{"formula": "a-SiO2 with an OH site density of 4.1 sites/nm²", "case": "reaction [C2F3O2]* + Hf(NMe2)4 → NMe2* + [C2F3O2]Hf(NMe2)3 (Hf(NMe2)4 = tetrakis(dimethylamido)hafnium) at a full inhibitor layer of CF3COOH (bound by CF3COOH + OH* → C2O2F3* + H2O; 3.4 per nm²), cell footprint 1.45 nm²", "xc": "rev-vdW-DF2//r²SCAN+rVV10", "remark": "not checked against measurements; a higher saddle may lie on the way; from a constrained structure, not a true saddle; one patch of a glass that a learned potential made; the slab has a lower form", "transition-state energy referenced to the reactants at infinite separation [eV]": -0.29}
{"formula": "a-InGaZnO4 (low density, 5.53 g/cc)", "case": "Zn atom (bonded to 4 O and 1 H; to 4 O without the defect; 2.06 Å from the defect) at interstitial H (charge -1; as H on metal; nearest metals Zn at 1.7 Å, Zn at 1.9 Å, Zn at 2.1 Å, Ga at 2.7 Å and Zn at 2.7 Å)", "xc": "DFT (r2SCAN)", "remark": "not checked against measurements; a learned potential made the glass; usually not the lowest form at this charge; without the cell's charged background, about 0.2 eV higher per unit of positive charge; with the core hole its sign may differ", "Zn 1s binding energy shift in the initial-state approximation, relative to the Zn mean in the pristine film [eV]": 0.14, "change in the atom's initial-state Zn 1s binding energy on introducing the defect [eV]": -0.08}